Simulation summary

Task: estimate the r2SCAN+rVV10 result for trigonal SiO$_{2}$(10$\bar{1}$0) with a CaCd$_{2}$Sb$_{2}$(0001) overlayer.
Answer: minimum interfacial distance 2.09 Å

Task: estimate the r2SCAN+rVV10 result for GeS(100) with a Cu(111) overlayer.
Answer: minimum interfacial distance 2.41 Å and potential step due to the interface dipole 0.738 eV

Task: estimate the r2SCAN+rVV10 result for InGaAs$_{2}$(001) [zincblende (100)] with a PaAs(100) overlayer.
Answer: minimum interfacial distance 2.88 Å and potential step due to the interface dipole -0.978 eV

Q: What does r2SCAN+rVV10 give for AlSb(100) with an YSe(100) overlayer?
A: The minimum interfacial distance is 2.94 Å and the potential step due to the interface dipole is -1.86 eV.

Q: What does r2SCAN+rVV10 give for Ca$_{4}$P$_{2}$O(001) with a HfSi(210) overlayer?
A: The minimum interfacial distance is 2.56 Å and the potential step due to the interface dipole is 1.71 eV.

Task: estimate the r2SCAN+rVV10 result for BiTaO$_{4}$(010) with a Hf$_{3}$AlN(001) overlayer.
Answer: minimum interfacial distance 1.97 Å and potential step due to the interface dipole 1.76 eV

Task: estimate the r2SCAN+rVV10 result for BPO$_{4}$(100) with a RuAl(100) overlayer.
Answer: minimum interfacial distance 1.89 Å and potential step due to the interface dipole -0.745 eV

Q: What does r2SCAN+rVV10 give for BeTe(110) with a Zr$_{2}$Se(110) overlayer?
A: The minimum interfacial distance is 2.58 Å and the potential step due to the interface dipole is -0.481 eV.